First-principles data

Within DFT (PBEsol), tetragonal C1 Sc4 Sn2 (I4/mmm) is found to have a volume of 20.5 Å³/atom. Within M11, triclinic Hf1 S4 Se4 Zr3 (P1) is found to have a computed widest gap near the Fermi level of 5.727 eV and a computed gap between filled and empty levels of 5.727 eV. Within HSE06 hybrid DFT, a Ga dopant on a Hg site (site 1 of 4) in monoclinic Cd3 Hg4 Te7 (Cm) (on 1 of 8 sublattice sites) is found to have a computed widest gap near the Fermi level of 0.372 eV and a computed gap between filled and empty levels of 0.000 eV. A (11$\bar{2}$0)-oriented surface of hexagonal Al1 Cr1 N2 Ti4 (P$\bar{6}$m2) (7.3 Å slab) was studied in HSE06 hybrid DFT (remark: doubtful), where its net moment equals 0.23 μB/atom. A two-dimensional crystal of As1 Cl1 Te1 was studied in DFT-LDA (remark: doubtful), where its electron affinity equals 3.93 eV. Within HSE06 hybrid DFT, a (010)-oriented surface of orthorhombic Mg1 O3 V1 (Cmcm) (15.2 Å slab) is found to have an ionization energy of 6.66 eV. A (11$\bar{2}$0)-oriented surface of hexagonal Pt1 Sr1 Zn1 (P$\bar{6}$m2) (10.8 Å slab) was studied in HSE06 hybrid DFT, where its density of states within about 0.2 eV of the Fermi level equals 0.329 states/eV per atom. Ba3HfTiMnO9 (P3m1) was studied in PBEsol+DMFT, where its largest lasting moment of a d shell in the paramagnet equals 2.959 μB and its largest instantaneous moment of a d shell equals 3.165 μB. Within DFT (PBEsol), TaAlCo3Cu (R3m) is found to have a density of states within about 0.4 eV of the Fermi level of 1.072 states/eV per atom, a spin polarisation near the Fermi level of -27.85 %, a largest spin moment on one atom of 0.523 μB and an energy of mixing from TaAlCo4 and TaAlCu4 in the F-43m structure of 24.21 meV/atom. Within DFT (PBEsol), a Sn dopant on an Al site (site 1 of 4) in trigonal Al4 Cu5 Ni1 (P3m1) (x_Sn = 25%) is found to have a density of states within about 0.4 eV of the Fermi level of 0.525 states/eV per atom and a spin polarisation near the Fermi level of -10.11 %. Within r2SCAN meta-GGA, Ti6In6P2N (C2/m) is found to have a density of states within about 0.4 eV of the Fermi level of 0.573 states/eV per atom and an energy of mixing from Ti2In2N and Ti2In2P in the R-3m structure of 7.969 meV/atom. β-platinum dioxide (Pnnm) was studied in HSE06 hybrid DFT, where its computed smallest direct gap equals 2.323 eV. orthorhombic Fe1 Ir6 Ta1 (Pmma) was studied in DFT (PBEsol) (remark: not the ground state), where its computed band gap equals 0.00 eV. A (10$\bar{1}$1)-oriented surface of hexagonal close-packed aluminum (19.6 Å slab) was studied in TASK, where its density of states within about 0.2 eV of the Fermi level equals 0.331 states/eV per atom. Within DFT (PBEsol), orthorhombic Ba3 Rh1 (Cmcm) is found to have a density of states within about 0.2 eV of the Fermi level of 0.924 states/eV per atom. monoclinic Ba1 Ga1 Ge1 Sb3 (P2$_1$/m) was studied in r2SCAN meta-GGA, where its energy of formation equals -0.35 eV/atom. Within vdW-DF, a neutral Mg vacancy (site 3 of 3) in orthorhombic Ge1 Li4 Mg2 Si1 (Cmm2) (32-atom supercell, referenced to the pure elements) (remark: doubtful: it includes the strain energy of another functional's geometry) is found to have a defect formation energy of 0.02 eV. A neutral Pt-on-Ta antisite defect in tetragonal Pt1 Ru1 Ta2 (I4/mmm) (32-atom supercell, referenced to the pure elements) was studied in r2SCAN meta-GGA, where its defect formation energy equals -0.45 eV. Within HSE06 hybrid DFT, a neutral Si vacancy (site 3 of 3) in tetragonal Ge4 Si3 (I$\bar{4}$m2) (28 atoms per supercell) is found to have a computed gap between filled and empty levels of 0.000 eV. Within HSE06 hybrid DFT, a (110) surface slab of Al1 Cu1 Pt1 (thickness ≈ 8 Å) is found to have a computed band gap of 0.00 eV. tetragonal Ni2 Pd1 Sc3 (P4/mmm) was studied in r2SCAN meta-GGA, where its energy of formation equals -0.63 eV/atom. A (010) film of Ca2PbSnO6 (about 12 Å thick (on the ordered crystal's own axes)) was studied in HSE06 hybrid DFT, where its computed smallest direct gap equals 2.238 eV. Within optPBE-vdW, a neutral Si-on-Ge antisite defect in orthorhombic Ge1 Si1 Sn2 (Ama2) (32-atom supercell, referenced to the pure elements) (remark: doubtful: it includes the strain energy of another functional's geometry) is found to have a defect formation energy of 0.15 eV. A Rh dopant on a Mg site in rock-salt magnesium oxide (on 1 of 27 sublattice sites) was studied in HSE06 hybrid DFT, where its computed gap between filled and empty levels equals 2.694 eV, its net spin moment of the cell equals 1 μB and its largest spin moment on one atom equals 0.796 μB.